Calculated properties

Compound, System, Method, Remark, Quadrupole coupling eQVzz/h of ⁷⁵As [MHz]
ZB GaAs, "As self-interstitial (Asᵢ), charge 0, spin 1/2, about Cs symmetry, nucleus: As with 4 Ga at 2.43 to 2.48 Å, 4.63 Å from the atom with the most spin, mean of 2 alike", PBEsol on HSE06 geometries, "the sign means little, as η is near 1", 7.51